[r2SCAN] Nb at a Σ = 19 (116)[1-10] symmetric tilt GB in body-centred cubic Mo, Mo-site substitution at the loosest site, GB area per solute 0.61 nm² (remark: this method missed its lab check): impurity segregation energy with respect to the substitutional position in bulk Mo (negative = attractive) = -0.40 eV
[RPBE] interfacial P in the Mo(110)/Ta-TaN(0001) coincidence interface (Ta-terminated TaN, WC structure type), solute coverage 1 atom per 1.05 nm², 15:14 coincidence cell, 0.4° rotation, TaN strained 1.4% and -0.7% (remark: not checked against measurements; an idealized interface, with no sites tried inside the TaN): solute binding energy at the most stable site relative to a substitutional site in bulk Mo, negative if bound = -0.57 eV
[PBEsol] Zn segregant at the Al-terminated Mo(110)/α-Al2O3(0001) coincidence interface, solute coverage 1 atom per 0.77 nm², 11:4 coincidence cell, 7.1° rotation, Al2O3 strained 2.4% and -3.9% (remark: not checked against measurements; an idealized interface, with no sites tried inside the Al2O3; the cell's two interfaces act on each other across the thin layer): solute binding energy at the most stable site relative to a substitutional site in bulk Mo, negative if bound = -1.14 eV
[r2SCAN] phosphorus at the coincidence-lattice interface between the (001) faces of Mo and TiN, solute on the most compressed Mo site, one per 0.79 nm², 8:9 cell match, 45° rotation, TiN strain -0.7% and -0.7% (remark: not checked against measurements; an idealized interface, with no sites tried inside the TiN): impurity segregation energy with respect to the substitutional position in bulk Mo (negative = attractive) = -1.12 eV
[RPBE] interfacial Si in the Mo(110)/Si3N4(0001) coincidence interface (beta polymorph of Si3N4), solute coverage 1 atom per 1.05 nm², 15:2 coincidence cell, 19.5° rotation, Si3N4 strained 3.6% and 1.5% (remark: not checked against measurements; an idealized interface, with no sites tried inside the Si3N4): solute binding energy at the most stable site relative to a substitutional site in bulk Mo, negative if bound = -0.69 eV
[r2SCAN] Ta at the coincidence interface of Mo(110) with bcc Ta(110), substituting on the most compressed Mo site, one solute atom per 0.63 nm², matched at 9:8 surface cells, rotated by 19.5°, Ta strained by 1.1% and 1.1% (remark: not checked against measurements; an idealized interface, with no sites tried inside the Ta; an atom of the conductor has entered the other material): impurity segregation energy with respect to the substitutional position in bulk Mo (negative = attractive) = 0.08 eV
[r2SCAN] Al solute at the CSL-matched Mo(110)‖Ru(0001) interface, on the Mo site 1.2 Å from the interface, 1 solute atom per 1.05 nm², 15:16 surface cell match, 24.7° rotation, Ru strained by 3% and 0.9% (remark: not checked against measurements; an idealized interface, with no sites tried inside the Ru): impurity segregation energy with respect to the substitutional position in bulk Mo (negative = attractive) = -0.25 eV